First-principles data

GaZnScO₄ (space group R3m, #160), neutral Ga monovacancy, 28-atom supercell, elemental reference states by GGA-PBE (remark: doubtful: it includes the strain energy of another functional's geometry) => defect formation energy 7.9 eV
InGa₂SbBi₂ (space group P3m1, #156), neutral Sb monovacancy, 24-atom supercell, elemental reference states by r²SCAN => defect formation energy 2.4 eV
MnS (space group R3̄m, #166), neutral S monovacancy, manganese-rich, 28 atoms/cell by r²SCAN => defect formation energy 1.8 eV
MoTiTe₄ (space group P6̄m2, #187), neutral O interstitial, 24-atom supercell, elemental reference states by rev-vdW-DF2 => defect formation energy -2.7 eV
TiNi3-type Pd₃Th, neutral H interstitial, palladium-rich, 32 atoms/cell by MACE-MPA-0 (machine-learned potential) => defect formation energy 0.3 eV
ScGaAlN3 (space group P3m1), neutral Ga vacancy, 24-atom cell, from the pure elements by GGA-PBEsol (remark: doubtful: it includes the strain energy of another functional's geometry) => defect formation energy 5.8 eV
BeGePAs (space group R3m), neutral Be vacancy, 28-atom cell, from the pure elements by MACE-MPA-0 (machine-learned potential) => defect formation energy 1.9 eV
GeSi2 (space group Imm2), neutral Cu interstitial, 30-atom cell, Ge-rich by GGA-PBE => defect formation energy 1.5 eV
epsilon-GaSe, neutral Li interstitial, (0001) biaxial strain ε = -0.75%, 32-atom cell, Se-rich limit by r2SCAN+D3(BJ) (remark: doubtful: it includes the strain energy of another functional's geometry) => defect formation energy -0.2 eV
TiFeB2 (space group Pmn21), neutral B vacancy (9-fold site), 32-atom cell, from the pure elements by MACE-MPA-0 (machine-learned potential) (remark: not the ground state) => defect formation energy 2.1 eV
SnInAg₉Sb (space group P4mm, #99), neutral B interstitial, 24-atom supercell, elemental reference states by MACE-MPA-0 (machine-learned potential) => defect formation energy 2.4 eV
β-Si₃N₄ (space group P6₃/m, #176), neutral Li interstitial, nitrogen-rich, 28 atoms/cell by MACE-MPA-0 (machine-learned potential) => defect formation energy -0.9 eV